Simulation summary

With PET-MAD, on a structure that it relaxed and DFT didn't, we obtain for a (10-10)-oriented SnPt2Sb surface (space group P-6m2) an E_ads(C) (MLIP relaxation and energy) of 3.93 eV, a CH3 adsorption energy from relaxation with a machine-learned potential of 0.38 eV and a carbon adsorption energy minus CH3 adsorption energy, relaxed and evaluated with a machine-learning interatomic potential of 3.56 eV. With learned potential, on a structure that it relaxed and DFT didn't, we obtain for a (0 0 1)-oriented Sn2InIrLa surface (space group P4/nmm) an E_ads(C) (MLIP relaxation and energy) of 2.55 eV, a CH3 adsorption energy from relaxation with a machine-learned potential of 0.50 eV and a carbon adsorption energy minus CH3 adsorption energy, relaxed and evaluated with a machine-learning interatomic potential of 2.05 eV. With PET-MAD, on a structure that it relaxed and DFT didn't, we obtain for the (102) surface of MgPt2Zn (space group P4/mmm) an E_ads(C) (MLIP relaxation and energy) of 3.15 eV, a CH3 adsorption energy from relaxation with a machine-learned potential of 0.30 eV and a carbon adsorption energy minus CH3 adsorption energy, relaxed and evaluated with a machine-learning interatomic potential of 2.84 eV. Calculations on a (0 0 1)-oriented Pt3Nb surface (space group Pmmn) with learned potential, on a structure that it relaxed and DFT didn't yield an E_ads(C) (MLIP relaxation and energy) of 2.74 eV, a CO adsorption energy from relaxation with a machine-learned potential of -1.27 eV and a carbon adsorption energy minus CO adsorption energy, relaxed and evaluated with a machine-learning interatomic potential of 4.01 eV.